- amorphous SiO2 with 4.1 OH per nm², reaction O-H* + SiMe2Cl2 → O-SiMe2Cl* + HCl (SiMe2Cl2 = dichlorodimethylsilane), 1.45 nm² cell: ωB97M-V//r2SCAN+rVV10 (remark: not checked against measurements; one patch of a glass that a learned potential made; the reference surface relaxed to a lower form; the slab has a lower form) ΔE<sub>r</sub> for forming the adsorbed products from the non-interacting reactants -0.66 eV, E(separated products) − E(separated reactants) -0.40 eV, desorption energy of the gaseous by-product 0.26 eV